When a shorted capacitor of tetragonal (P4mm) BaTiO3 (001) between Rh-ended RhAl(001) electrodes (17 cation planes thick, ending in BaO, CsCl-type RhAl strained to fit the film, abrupt single-domain model) is calculated with r2SCAN+rVV10 (remark: this method missed its lab check; the electrode is strained by up to 5.7%; includes any change in the interface's bonding), the electron barrier change ΔΦ_n upon polarization switching (away from the electrode minus toward it) is -0.04 eV, the change in electron barrier height on polarisation reversal (away from the electrode minus towards it, rescaled to a thick film) is -0.04 eV and the screening length λ_eff is -0.006 Å.
We ran PBEsol on r2SCAN+rVV10 geometries on a wurtzite AlN(0001) thin-film capacitor with its top and bottom Pt(001) electrodes shorted together (8 cation planes thick, fcc Pt strained to fit the film, abrupt single-domain model) (remark: the same calculation in r2SCAN+rVV10 missed its lab check; includes any change in the interface's bonding) and found that its electron barrier change ΔΦ_n upon polarization switching (away from the electrode minus toward it) is -0.14 eV.
We ran LDA on r2SCAN+rVV10 geometries on a shorted capacitor of polar (Pca21) Hf0.5Zr0.5O2 (001) between Ti-ended TiN(111) electrodes (8 cation planes thick, ordered alloy, rock-salt TiN strained to fit the film, abrupt single-domain model, polarization counted from cubic fluorite, with 1/2 O added for each outermost cation at its top interface, at the bottom electrode) (remark: the same calculation in r2SCAN+rVV10 missed its lab check; includes any change in the interface's bonding) and found that its electron barrier change ΔΦ_n upon polarization switching (away from the electrode minus toward it) is 0.28 eV.
When a polar orthorhombic Hf0.5Zr0.5O2(001) thin film (space group Pca2_1) with tungsten (001) top and bottom electrodes shorted together (8 cation planes thick, ordered alloy, bcc W strained to fit the film, abrupt single-domain model, polarization counted from cubic fluorite) is calculated with PBEsol on r2SCAN+rVV10 geometries (remark: the same calculation in r2SCAN+rVV10 missed its lab check; the electrode is strained by up to 5.2%; includes any change in the interface's bonding), the electron barrier change ΔΦ_n upon polarization switching (away from the electrode minus toward it) is -0.19 eV.
We ran spin-polarized r2SCAN+rVV10 on geometries relaxed without spin on a wurtzite Al0.67Sc0.33N(0001) capacitor with W-terminated WN(0001) electrodes under short-circuit boundary conditions (8 cation planes thick, ordered alloy with zigzag chains of the rarer cation, NiAs-type WN strained to fit the film, abrupt single-domain model) (remark: the same calculation in r2SCAN+rVV10 missed its lab check; includes any change in the interface's bonding) and found that its electron barrier change ΔΦ_n upon polarization switching (away from the electrode minus toward it) is -0.95 eV.
When tetragonal-phase (P4mm) BaTiO3(001) with RuO2-terminated SrRuO3(001) top and bottom contacts shorted together (17 cation planes thick, ending in BaO, cubic perovskite SrRuO3 strained to fit the film, abrupt single-domain model, with Sr in place of all the outermost cations at its top interface, at the bottom electrode) is calculated with PBEsol on r2SCAN+rVV10 geometries (remark: the same calculation in r2SCAN+rVV10 missed its lab check; sensitive to spin; a band edge may be pinned at the Fermi level; includes any change in the interface's bonding), the electron barrier change ΔΦ_n upon polarization switching (away from the electrode minus toward it) is 0.67 eV.
When a wurtzite GaN(0001) film sandwiched between Si-terminated NiSi2(111) electrodes under short-circuit conditions (8 cation planes thick, fluorite-type NiSi2 strained to fit the film, abrupt single-domain model) is calculated with PBEsol on r2SCAN+rVV10 geometries (remark: the same calculation in r2SCAN+rVV10 missed its lab check; carriers spilled into the film in r2SCAN+rVV10, so barriers and fields reflect a pinned band edge, not the interface; includes any change in the interface's bonding), the electron barrier change ΔΦ_n upon polarization switching (away from the electrode minus toward it) is -0.98 eV.
When a tetragonal PbTiO3(001) thin film (space group P4mm) with platinum (001) top and bottom electrodes shorted together (17 cation planes thick, ending in TiO2, at -1% biaxial strain, fcc Pt strained to fit the film, abrupt single-domain model) is calculated with RPBE on r2SCAN+rVV10 geometries (remark: the same calculation in r2SCAN+rVV10 missed its lab check; includes any change in the interface's bonding), the electron barrier change ΔΦ_n upon polarization switching (away from the electrode minus toward it) is 0.05 eV.
We ran LDA on r2SCAN+rVV10 geometries on a shorted capacitor of tetragonal (P4mm) BaTiO3 (001) between Fe(001) electrodes (17 cation planes thick, ending in TiO2, bcc Fe strained to fit the film, abrupt single-domain model) (remark: the same calculation in r2SCAN+rVV10 missed its lab check; carriers spilled into the film in r2SCAN+rVV10, so barriers and fields reflect a pinned band edge, not the interface; includes any change in the interface's bonding) and found that its electron barrier change ΔΦ_n upon polarization switching (away from the electrode minus toward it) is 0.28 eV.
We ran r2SCAN+rVV10 on a short-circuited Ru(0001)/Hf0.5Zr0.5O2(111)/Ru(0001) capacitor with a polar Pca2_1 film (6 cation planes thick, ordered alloy, hcp Ru strained to fit the film, abrupt single-domain model, polarization counted from cubic fluorite, with W in place of all the outermost cations and 1 O added for each outermost cation at its top interface, at the bottom electrode) (remark: this method missed its lab check; includes any change in the interface's bonding) and found that its electron barrier change ΔΦ_n upon polarization switching (away from the electrode minus toward it) is -0.22 eV, its change in electron barrier height on polarisation reversal (away from the electrode minus towards it, rescaled to a thick film) is -0.23 eV and its screening length λ_eff is -0.032 Å.
When a shorted capacitor of wurtzite GaN (0001) between RhAl(110) electrodes (8 cation planes thick, CsCl-type RhAl strained to fit the film, abrupt single-domain model) is calculated with PBEsol with a finer k-mesh on r2SCAN+rVV10 geometries (remark: the same calculation in r2SCAN+rVV10 missed its lab check; the electrode is strained by up to 7.4%; includes any change in the interface's bonding), the electron barrier change ΔΦ_n upon polarization switching (away from the electrode minus toward it) is -0.69 eV.
We ran RPBE on r2SCAN+rVV10 geometries on a zero-bias (short-circuit) FE-ZrO2(001) (Pca2_1) capacitor with two SrO-terminated SrVO3(001) contacts (8 cation planes thick, cubic perovskite SrVO3 strained to fit the film, abrupt single-domain model, polarization counted from cubic fluorite) (remark: the same calculation in r2SCAN+rVV10 missed its lab check; the electrode is strained by up to 6.3%; sensitive to spin; includes any change in the interface's bonding) and found that its electron barrier change ΔΦ_n upon polarization switching (away from the electrode minus toward it) is -0.24 eV.
We ran PBEsol with a finer k-mesh on r2SCAN+rVV10 geometries on an orthorhombic (Pca2_1) Hf0.5Zr0.5O2(111) ferroelectric capacitor with N-terminated MoN(0001) electrodes at zero bias (6 cation planes thick, ordered alloy, NiAs-type MoN strained to fit the film, abrupt single-domain model, polarization counted from cubic fluorite) (remark: the same calculation in r2SCAN+rVV10 missed its lab check; the electrode is strained by up to 5.4%; an electrode reconstructed; includes any change in the interface's bonding) and found that its electron barrier change ΔΦ_n upon polarization switching (away from the electrode minus toward it) is 0.23 eV.
When tetragonal-phase (P4mm) PbTiO3(001) with RuO2-terminated SrRuO3(001) top and bottom contacts shorted together (9 cation planes thick, ending in PbO, cubic perovskite SrRuO3 strained to fit the film, abrupt single-domain model) is calculated with PBEsol with a finer k-mesh on r2SCAN+rVV10 geometries (remark: the same calculation in r2SCAN+rVV10 missed its lab check; the film is so thin that its interfaces distort its middle; a band edge may be pinned at the Fermi level; includes any change in the interface's bonding), the electron barrier change ΔΦ_n upon polarization switching (away from the electrode minus toward it) is 0.55 eV.
We ran RPBE on r2SCAN+rVV10 geometries on a short-circuited Mo(110)/Hf0.5Zr0.5O2(001)/Mo(110) capacitor with a polar Pca2_1 film (8 cation planes thick, ordered alloy, bcc Mo strained to fit the film, abrupt single-domain model, polarization counted from cubic fluorite, with 1/2 O removed and 1/2 N added for each outermost cation at its top interface, at the top electrode) (remark: the same calculation in r2SCAN+rVV10 missed its lab check; includes any change in the interface's bonding) and found that its electron barrier change ΔΦ_n upon polarization switching (away from the electrode minus toward it) is 0.14 eV.
We ran TASK on r2SCAN+rVV10 geometries on an IrAl(001)/PbTiO3(001)/IrAl(001) capacitor (P4mm film, Ir-terminated electrodes) under short-circuit boundary conditions (16 cation planes thick, ending in TiO2 below and PbO above, CsCl-type IrAl strained to fit the film, abrupt single-domain model, at the bottom electrode) (remark: the same calculation in r2SCAN+rVV10 missed its lab check; the electrode is strained by up to 8.3%; carriers spilled into the film in r2SCAN+rVV10, so barriers and fields reflect a pinned band edge, not the interface; includes any change in the interface's bonding) and found that its electron barrier change ΔΦ_n upon polarization switching (away from the electrode minus toward it) is 1.19 eV.